Calculated properties

compound  symmetry  system  theory  longitudinal speed of sound in a polycrystal [km/s]  transverse speed of sound in a polycrystal [km/s]  elastic Debye temperature [K]
L21 ZrCu₂Al  -  -  PET-OMAD-S (machine-learned potential)  5.077  2.363  323.5
LaPb₃  Pm3̄m  at 2 GPa  PET-OMAD-S (machine-learned potential)  2.402  0.851  94.47